Calculations on Rh3CuAl2 (P3m1) with GGA-PBEsol yield a bulk elastic modulus of 195 GPa.
Calculations on VW3 (Immm) (-2.4% (010) biaxial strain) with r²SCAN yield a length of lattice vector a of 3.055 angstrom, a b of 4.528 angstrom, a lattice parameter c of 8.608 angstrom, a ρ of 16.80 g cm⁻³, an average nearest-neighbor distance of 2.630 angstrom and a shortest bond length from V to its first coordination sphere of 2.622 angstrom.